First-principles data

When lanthanum aluminum silicide (LaAlSi) (P-6m2, No. 187) is calculated with hybrid DFT (HSE06), the calculated band gap is 0.00 eV.

We ran MACE-MPA-0 (machine-learned potential) on ordered Sr1.5Ca0.5Pt2Ga (C2, No. 5) and found that its atomic volume is 23.5 Å³/atom.

When AcCuTeO6 (P312, No. 149) is calculated with DFT (PBEsol), the electron effective mass m* is 1.25 mₑ.

We ran hybrid DFT (HSE06) on Nb2W3Mo4 intermetallic (P-3m1, No. 164) (+1% biaxial strain in the (0001) plane) and found that its calculated band gap is 0.00 eV.